crystal & case & theory & result \\
\hline
the reactant complex of the gas-phase ligand exchange RuF5 + SiH3N(CH3)2 → Ru(N(CH3)2)F4 + SiH3F & quartet & ωB97X-D3(BJ) & Ru-F distance (bond that the reaction breaks) 1.86 Å; Ru-F Mayer bond order (bond that the reaction breaks) 0.81; Si-N distance (bond that the reaction breaks) 1.82 Å; Si-N Mayer bond order (bond that the reaction breaks) 0.82; Ru-N distance (bond that the reaction forms) 2.13 Å; Ru-N Mayer bond order (bond that the reaction forms) 0.56 \\
product complex for the gas-phase protonolysis reaction RuF5 + HI → RuF4I + HF & spin quartet & ωB97X-D3(BJ) & Ru-F distance (bond that the reaction breaks) 3.95 Å; Ru-F Mayer bond order (bond that the reaction breaks) 0.00; H-I distance (bond that the reaction breaks) 3.37 Å; H-I Mayer bond order (bond that the reaction breaks) 0.00; Ru-I distance (bond that the reaction forms) 2.47 Å; Ru-I Mayer bond order (bond that the reaction forms) 1.38 \\